Simulation summary

* Pt4RuNb5 [P4/mmm], Ru-99 Mossbauer data: DFT (r2SCAN) isomer shift against Ru metal (Ru) 0.12 mm/s, quadrupole coupling (Ru) 0.46 mm/s, field gradient Vzz (Ru) 5.89 ×10²¹ V/m², field gradient's asymmetry (Ru) 0.00
* RuBiSr2O6 [P21/c], Ru-99 Mossbauer data: DFT (r2SCAN) isomer shift against Ru metal (Ru) -0.01 mm/s, quadrupole coupling (Ru) 0.06 mm/s, field gradient Vzz (Ru) 0.71 ×10²¹ V/m², field gradient's asymmetry (Ru) 0.68
* TaCoRuIr [Pmmm], 99Ru Mössbauer spectrum: DFT (r2SCAN) isomer shift against Ru metal (Ru) -0.04 mm/s, quadrupole coupling (Ru) 0.28 mm/s, field gradient Vzz (Ru) 3.56 ×10²¹ V/m², field gradient's asymmetry (Ru) 0.24
* Ga3RuScY2Ge2 [Amm2], Ru-99 Mossbauer data: DFT (r2SCAN) isomer shift against Ru metal (Ru) -0.32 mm/s, quadrupole coupling (Ru) 0.20 mm/s, field gradient Vzz (Ru) 2.61 ×10²¹ V/m², field gradient's asymmetry (Ru) 0.83
* RuSnTe [P21/c], Ru-99 Mossbauer data: DFT (r2SCAN) isomer shift against Ru metal (Ru) -0.62 mm/s, quadrupole coupling (Ru) 0.98 mm/s, field gradient Vzz (Ru) 12.6 ×10²¹ V/m², field gradient's asymmetry (Ru) 0.92
* Sn2Ru3S2 [R-3m], Ru-99 Mossbauer data: DFT (r2SCAN) isomer shift against Ru metal (Ru) -0.54 mm/s, quadrupole coupling (Ru) -0.57 mm/s, field gradient Vzz (Ru) -7.30 ×10²¹ V/m², field gradient's asymmetry (Ru) 0.20
* Ru2Ca2As2N [C2/m], Ru-99 Mossbauer data: DFT (r2SCAN) isomer shift against Ru metal (Ru) -0.32 mm/s, quadrupole coupling (Ru) 0.22 mm/s, field gradient Vzz (Ru) 2.85 ×10²¹ V/m², field gradient's asymmetry (Ru) 0.47
* Sc3Ru3Sn2Si [P-62m], 99Ru Mössbauer spectrum: DFT (r2SCAN) isomer shift against Ru metal (Ru) -0.42 mm/s, quadrupole coupling (Ru) 0.41 mm/s, field gradient Vzz (Ru) 5.30 ×10²¹ V/m², field gradient's asymmetry (Ru) 0.17
* UNi2Ru [P4/mmm], 99Ru Mössbauer spectrum: DFT (r2SCAN) isomer shift against Ru metal (Ru) -0.08 mm/s, quadrupole coupling (Ru) -1.03 mm/s, field gradient Vzz (Ru) -13.3 ×10²¹ V/m², field gradient's asymmetry (Ru) 0.00
* double perovskite RuLa2LiO6, Ru-99 Mossbauer data: DFT (r2SCAN) isomer shift against Ru metal (Ru) 0.09 mm/s, quadrupole coupling (Ru) -0.06 mm/s, field gradient Vzz (Ru) -0.78 ×10²¹ V/m²
* RuFe8Mo3 [P3m1], Ru-99 Mossbauer data: DFT (r2SCAN) isomer shift against Ru metal (Ru) -0.19 mm/s, quadrupole coupling (Ru) 0.04 mm/s, field gradient Vzz (Ru) 0.54 ×10²¹ V/m², field gradient's asymmetry (Ru) 0.00
* Rh3RuHf4 [P4/mmm], Ru-99 Mossbauer data: DFT (r2SCAN) isomer shift against Ru metal (Ru) -0.11 mm/s, quadrupole coupling (Ru) 0.02 mm/s, field gradient Vzz (Ru) 0.27 ×10²¹ V/m², field gradient's asymmetry (Ru) 0.00
* Ru2PdCsO8 [C2/m], Ru-99 Mossbauer data: DFT (r2SCAN) isomer shift against Ru metal (Ru) 0.46 mm/s, quadrupole coupling (Ru) 0.44 mm/s, field gradient Vzz (Ru) 5.66 ×10²¹ V/m², field gradient's asymmetry (Ru) 0.65
* V3Ru2Rh [P4/mmm], 99Ru Mössbauer spectrum: DFT (r2SCAN) isomer shift against Ru metal (Ru) 0.07 mm/s, quadrupole coupling (Ru) 0.02 mm/s, field gradient Vzz (Ru) 0.29 ×10²¹ V/m², field gradient's asymmetry (Ru) 0.00